DFT results

monoclinic CoZn2Si (P21) by r2SCAN -> mass per unit volume 7.35 g/cc, density of states at the Fermi level 0.22 per eV per atom